{"compound": "SbInO3", "space_group": "Pnma, no. 62", "method": "DFT-LDA", "formation energy [eV atom⁻¹]": -1.51}
{"compound": "ScSH", "space_group": "P-6m2, no. 187", "method": "MS2", "formation energy [eV atom⁻¹]": -1.56}
{"compound": "ordered In0.8Al0.2Sb", "space_group": "I-4m2, no. 119", "method": "HSE06 hybrid DFT", "formation energy [eV atom⁻¹]": -0.23}
{"compound": "NaRbS", "space_group": "P4/nmm, no. 129", "method": "DFT (PBEsol)", "formation energy [eV atom⁻¹]": -1.09}
{"compound": "YAgO2", "space_group": "P2/m", "method": "rMS-RPBEl", "formation energy [eV atom⁻¹]": -2.06}
{"compound": "Sn3S2Se4", "space_group": "P-3m1, no. 164", "method": "TM", "remark": "doubtful: it includes the strain energy of another functional's geometry", "formation energy [eV atom⁻¹]": -0.49}
{"compound": "InAgPtPd", "space_group": "I4/mmm, no. 139", "method": "r2SCAN meta-GGA", "formation energy [eV atom⁻¹]": -0.35}
{"compound": "PbPt2Sc", "space_group": "Fm-3m, no. 225", "method": "HSE06 hybrid DFT", "formation energy [eV atom⁻¹]": -0.83}
{"compound": "Ir2Mg2P", "space_group": "P4/mbm, no. 127", "method": "vdW-DF-cx", "remark": "doubtful: it includes the strain energy of another functional's geometry", "formation energy [eV atom⁻¹]": -0.39}
{"compound": "Zn2BeMgS4", "space_group": "R3m, no. 160", "method": "PET-OMat-S (machine-learned potential)", "formation energy [eV atom⁻¹]": -0.97}
{"compound": "PtCoNi2Si2", "space_group": "P4mm", "method": "DFT (PBEsol)", "formation energy [eV atom⁻¹]": -0.58}
{"compound": "Ni4Pt2CoFe", "space_group": "C222, no. 21", "method": "r2SCAN meta-GGA", "formation energy [eV atom⁻¹]": -0.16}